Simulation summary

* alpha-cristobalite SiO₂ (101) surface carrying 4.9 × 10¹⁴ single silanols/cm², band of the Hf-N stretch of N bonded to two C and Hf (mixed with the torsion of CH3 bonded to C; one mode per cell) at the reacting site after the step O-H* + Hf(NEt2)4 → O-Hf(NEt2)3* + HNEt2, lateral cell size 1.6 nm²: DFT-PBEsol (remark: not checked against measurements; the product may have lower forms; less sure, as it couples to atoms that were held; rough, from few k-points) IR intensity per cell summed over both in-plane directions 1.8 km/mol
* pristine Mo(110), band of the symmetric Mo-C stretch of CH3 bonded to three Mo (mixed with the rock of CH3 bonded to three Mo; one mode per cell) at the reacting site after the step GaMe3 → GaMe2* + Me*, lateral cell size 1.1 nm²: r2SCAN+rVV10 (remark: not checked against measurements; the product may have lower forms) out-of-plane IR intensity per cell 0.1 km/mol
* (0001) surface of β-Si₃N₄ bearing 6.0 NH₂ and 6.0 NH per square nanometer, band of the C-H stretch of CH2 bonded to C and N (the higher in wavenumber of 2 such; one mode per cell) at the reacting site before the step N-Hf(NH2)(NEtMe)2* + NH3 → N-Hf(NH2)2(NEtMe)* + HNEtMe (earlier: Hf(NEtMe)4 binds at N-H and loses NEtMe as HNEtMe, then NH3 replaces the grafted group's NEtMe with NH2, releasing HNEtMe), lateral cell size 1.5 nm²: DFT-PBEsol (remark: not checked against measurements) out-of-plane IR intensity per cell 4.6 km/mol
* Si(001)-(2×1) slab with the remaining surface sites passivated by hydrogen, band of the umbrella of SiH3 bonded to Si (one mode per cell) at the reacting site after the step Si2H6(g) → Si2H5* + H* (at the two atoms of one dimer (bare Si and bare Ge)), lateral cell size 2.4 nm²: r2SCAN+rVV10 (remark: not checked against measurements; the product may have lower forms) out-of-plane IR intensity per cell 3.8 km/mol
* pristine Ir(111), band of the skeletal bend at C bonded to Co, Ir and O (mixed with the symmetric Co-C stretch of CH bonded to two C and Co; skeletal bend at Ir bonded to C, Co and 9 Ir; the 3rd highest in wavenumber of 3 such; one mode per cell) at the reacting site after the step CoCp(CO)2 → Co(C5H5)(CO)* + CO*, lateral cell size 1.0 nm²: rev-vdW-DF2 (remark: not checked against measurements; the product may have lower forms) out-of-plane IR intensity per cell 0.3 km/mol
* AlN(10-10), with one OH on each top Al and one H on each top N, band of the bend of NH bonded to three Al (the lower in wavenumber of 2 such; 3 modes per cell) at the reacting site before the step O-H* + MoO2Cl2 → O-MoO2Cl* + HCl, 0.9 nm² cell: DFT-PBEsol (remark: not checked against measurements; rough, from few k-points) IR intensity per cell summed over both in-plane directions 930 km/mol
* pristine W(110), band of the symmetric Mo-C stretch of C bonded to Mo and O (one mode per cell) at the reacting site after the step Mo(CO)6 → Mo(CO)5* + CO*, lateral cell size 1.1 nm²: DFT-PBEsol (remark: not checked against measurements; the product may have lower forms) out-of-plane IR intensity per cell 4.6 km/mol
* hydroxylated monoclinic HfO2(-111), with 2.3 terminal OH and 2.3 bridging OH per nm², band of the torsion of OH bonded to Hf (mixed with the motion of the slab's own bonds; one mode per cell) at the reacting site before the step O-H* + Si2Cl6 → O-Si(SiCl3)Cl2* + HCl (SiCl3 = trichlorosilyl), 1.3 nm² cell: rev-vdW-DF2 (remark: not checked against measurements; less sure, as it couples to atoms that were held) out-of-plane IR intensity per cell 17 km/mol